Calculated properties

## InGaAs2 (I-42d)
r2SCAN+rVV10 results
density: 5.51 g/cm³
energy above competing phases: 8 meV/atom
cohesive energy: 3.34 eV/atom

## CsSc2Zr2N5 (Cmmm)
r2SCAN meta-GGA results
density: 5.23 g/cm³
energy above competing phases: 170 meV/atom
cohesive energy: 5.97 eV/atom

## orthorhombic Sr4Bi6O13 (Amm2)
r2SCAN+rVV10 results
density: 7.50 g/cm³
energy above competing phases: 3 meV/atom
cohesive energy: 4.59 eV/atom

## orthorhombic GaTeI (Pnnm)
r2SCAN+D4 results
density: 5.06 g/cm³
energy above competing phases: -29 meV/atom
measured: GaTeI (phase not stated): density 4.75 g/cm³

## Ti4CoBe3 (R-3m)
r2SCAN meta-GGA results
density: 4.47 g/cm³
energy above competing phases: 48 meV/atom
cohesive energy: 4.55 eV/atom
states at Fermi level: 0.74 per eV per atom

## orthorhombic RhPt2 (Cmcm)
r2SCAN+rVV10 results
density: 18.57 g/cm³
energy above competing phases: 4 meV/atom
cohesive energy: 6.04 eV/atom
states at Fermi level: 1.41 per eV per atom

## ZnSnP2 (P-3m1)
r2SCAN meta-GGA results
density: 4.50 g/cm³
energy above competing phases: 110 meV/atom
cohesive energy: 3.04 eV/atom
states at Fermi level: 0.17 per eV per atom
measured: ZnSnP2 (chalcopyrite, I-42d): density 4.527 g/cm³ (X-ray)

## tetragonal MgBeSi2P4 (I-4)
LAK results
density: 2.34 g/cm³
energy above competing phases: 52 meV/atom

## monoclinic Lu4Hf6Ga2N5 (C2/m)
DFT (PBEsol) results
density: 12.33 g/cm³
energy above competing phases: 28 meV/atom
states at Fermi level: 0.40 per eV per atom

## rhombohedral Sr5PtSe4 (R-3m)
r2SCAN+rVV10 results
density: 5.25 g/cm³
energy above competing phases: 55 meV/atom
cohesive energy: 4.68 eV/atom

## hexagonal HfBe2 (P63/mmc)
r2SCAN meta-GGA results
density: 8.33 g/cm³
cohesive energy: 4.86 eV/atom
states at Fermi level: 0.216 per eV per atom
measured: HfBe2 (P6/mmm): density 8.322 g/cm³ (X-ray density)

## monoclinic InNbO3 (P21/c)
r2SCAN+rVV10 results
density: 5.98 g/cm³
energy above competing phases: 25 meV/atom
cohesive energy: 5.96 eV/atom